{"formula": "Pd2Te", "case": "(001)-cut slab, thickness of about 12 Å, with substitution of the outermost Pd by Ag", "xc": "SCAN+rVV10", "mean density of states in a window of roughly ±0.2 eV centred on E_F [states/eV per atom]": 0.491}
{"formula": "famatinite-type Cu3AsSe4", "case": "beryllium-for-copper substitution (site 1 of 2), 1 in every 12 substituted", "xc": "r2SCAN", "unit cell dimension a [angstrom]": 5.550, "cell length c [angstrom]": 11.08, "mean distance between the dopant and its 4 nearest neighbours [angstrom]": 2.250, "ΔV/V (per-atom volumes) [%]": -0.407}
{"formula": "FeCo2SiGe", "sg": "Pmma, No. 51", "xc": "MACE-MPA-0 (machine-learned potential)", "max. Γ phonon freq. (computed cell) [cm^-1]": 393.3, "FeCo2Ge2–FeCo2Si2 mixing energy (Pmma endmembers as reference) [meV atom⁻¹]": -1.536}
{"formula": "La2GaAl5", "sg": "Amm2, No. 38", "xc": "r2SCAN", "ΔE_f [eV per atom]": -0.52}
{"formula": "LaFeCN", "sg": "P4/nmm, No. 129", "xc": "HSE06", "calculated E_g [eV]": 0.00}
{"formula": "Pb4S3Te", "sg": "Cm, No. 8", "case": "neutral sulfur-site vacancy (6-fold site), 32-atom supercell", "xc": "rVV10", "calculated occupied-unoccupied gap [eV]": 0.091}
{"formula": "Ti4CrAlN2", "sg": "P-6m2, No. 187", "case": "(11-20) surface plane, film 4.4 angstroms in thickness", "xc": "PBEsol+DMFT", "largest paramagnetic-state d-shell local moment at long times [μB]": 2.688, "instantaneous d-shell moment (maximum over sites) [μB]": 3.285}
{"formula": "V2WMoTe8", "sg": "P3m1, No. 156", "case": "neutral molybdenum-site vacancy, 48-atom host supercell, chemical potentials taken from the elemental phases", "xc": "r2SCAN", "remark": "doubtful: it includes the strain energy of another functional's geometry", "formation energy [eV]": 3.30}
{"formula": "La2Pt3HfGe4", "sg": "C222, No. 21", "case": "antimony-for-germanium substitution (site 1 of 3), 1 in every 12 substituted", "xc": "r2SCAN+SOC", "mean density of states in a window of roughly ±0.4 eV centred on E_F [states/eV per atom]": 0.344}
{"formula": "Ca4Mg2As2BiSb", "sg": "Cm", "xc": "AK13", "calculated E_g [eV]": 1.74}
{"formula": "Rb2K2LiAgAs2", "sg": "P-1, No. 2", "xc": "vdW-DF", "remark": "doubtful: it includes the strain energy of another functional's geometry", "ΔE_f [eV per atom]": -0.55}
{"formula": "TaNb10", "sg": "C2/m, No. 12", "case": "(110) surface plane, film 9.6 angstroms in thickness", "xc": "HSE06", "calculated E_g [eV]": 0.00}
{"formula": "ScInSe2", "sg": "R-3m, No. 166", "case": "(11-20) surface plane, film 7.7 angstroms in thickness", "xc": "PBEsol", "E_vac − E_VBM [eV]": 4.40}
{"formula": "VHfTaC3", "sg": "I4mm, No. 107", "case": "(100) surface plane, film 7.8 angstroms in thickness", "xc": "HISS+SOC", "work function [eV]": 3.89}
{"formula": "Mg2ZrTi", "sg": "P4mm, No. 99", "case": "(110) surface plane, film 4.2 angstroms in thickness", "xc": "r2SCAN", "surface energy σ [J/m²]": 1.27}
{"formula": "Ti3AgCu4", "sg": "Pmm2, No. 25", "case": "indium-for-silver substitution, 1 in every 4 substituted", "xc": "PBEsol", "energy of substitution [eV]": -0.13}
{"formula": "Ba3SiO5", "sg": "I4/mcm, No. 140", "case": "magnesium-for-silicon substitution, 1 in every 4 substituted", "xc": "rMS-RPBEl", "total spin magnetic moment of the cell [μB]": 2.002, "maximum spin magnetic moment on a single atom [μB]": 0.213}
{"formula": "Ti2Rh6B", "sg": "Fm-3m, No. 225", "case": "(111) surface plane, film 13.5 angstroms in thickness", "xc": "r2SCAN+rVV10", "calculated E_g [eV]": 0.00}
{"formula": "DyTlSe2", "sg": "R-3m, No. 166", "xc": "PBEsol+SOC", "calculated E_g [eV]": 0.00}
{"formula": "La2AgSi3", "sg": "Fmmm", "case": "Ba substituting for La (next to 4 Ag and 8 Si), 1 in 8", "xc": "PBEsol", "energy of substitution [eV]": 1.07}
{"formula": "Ru2Ir3Zn", "sg": "P4/mmm, No. 123", "case": "(110) surface plane, film 7.6 angstroms in thickness", "xc": "r2SCAN", "calculated E_g [eV]": 0.00}
{"formula": "PbSbO2I", "sg": "Cmcm, No. 63", "xc": "revTPSS", "conduction-band effective mass [m_0]": 0.35}
{"formula": "CuSO4", "case": "isolated sheet", "xc": "TM", "calculated largest gap near E_F [eV]": 2.867, "calculated occupied-unoccupied gap [eV]": 0.803}
{"formula": "Sr2Ag4SnGe3", "sg": "P-4m2", "case": "neutral Ge-on-Ag antisite (site 3 of 3), 30-atom cell, from the pure elements", "xc": "r2SCAN+D3(BJ)", "remark": "doubtful", "formation energy [eV]": 0.10}
{"formula": "ScIn4AlN6", "sg": "C2, No. 5", "case": "neutral antisite aluminum on the indium sublattice (site 4 of 4), 36-atom host supercell, chemical potentials taken from the elemental phases", "xc": "SevenNet-0+D3(BJ) (machine-learned potential)", "formation energy [eV]": -2.61}
{"formula": "V2CS", "sg": "R-3m", "case": "(11-20) surface, 4.6 Å film", "xc": "PBEsol+DMFT", "calculated E_g [eV]": 0.00}
{"formula": "SnGeS3", "sg": "P2_1/c, No. 14", "case": "isolated sheet, 1 monolayer", "xc": "optB86b-vdW", "E_vac − E_VBM [eV]": 5.79}
{"formula": "Y2Ir3Ga", "sg": "P63/mmc", "case": "(10-10) surface, 4.7 Å film", "xc": "r2SCAN", "surface energy σ [J/m²]": 1.91}
{"formula": "scheelite-type YVO4", "sg": "I4_1/a, No. 88", "case": "tellurium-for-yttrium substitution, 1 in every 4 substituted", "xc": "HSE06", "unit cell dimension a [angstrom]": 5.048, "cell length c [angstrom]": 11.25, "mean distance between the dopant and its 8 nearest neighbours [angstrom]": 2.413, "ΔV/V (per-atom volumes) [%]": 1.647}
{"formula": "SrIn2SnO6", "sg": "R-3, No. 148", "case": "(11-20) surface plane, film 11.1 angstroms in thickness", "xc": "HISS+SOC", "EA [eV]": 3.92}
{"formula": "SrRhO6At", "sg": "P312, No. 149", "xc": "PET-MAD-S 1.6 (machine-learned potential)", "remark": "without LO-TO splitting", "highest Γ-point phonon frequency [cm^-1]": 619}
{"formula": "Hg4ZnSe2Te3", "sg": "Imm2, No. 44", "case": "(100) surface plane, film 4.4 angstroms in thickness", "xc": "r2SCAN", "EA [eV]": 4.02}